DFT (r2SCAN) gives YWMnSi2 [I-4m2] a field gradient Vzz (Y) of -5.52 ×10²¹ V/m², a field gradient's asymmetry (Y) of 0.00, a field gradient Vzz (W) of -10.4 ×10²¹ V/m², a field gradient's asymmetry (W) of 0.00, a field gradient Vzz (Mn) of 4.64 ×10²¹ V/m² and a field gradient's asymmetry (Mn) of 0.00. DFT (r2SCAN) gives Ag4Bi2O5 [Pnna] a mean electron effective mass of 1.30 electron masses.